First-principles data

Crystal & Symmetry & System & Method & Remark & ω_max(Γ) [cm⁻¹] \\
\hline
H2 Pd1 Sr1 & R-3m, rhombohedral & on the lattice of BaPdH2 & r²SCAN & without LO-TO splitting & 1815 \\
W2VC3 & Cm & - & GGA-PBEsol & without LO-TO splitting & 736 \\